MgGe(BO3)2 in R-3, at 300 K
functional: r²SCAN
κ_L: 19 W/(m·K)
isotope-pure lattice thermal conductivity (LTC): 20 W/(m·K)
κ_lat (grain size 100 nm): 12 W/(m·K)
thermal diffusivity of the lattice: 6.8 mm²/s
volumetric heat capacity at constant volume: 2.82 MJ/(m³ K)
heat-capacity-weighted relative anharmonic linewidth (% of phonon frequency): 0.74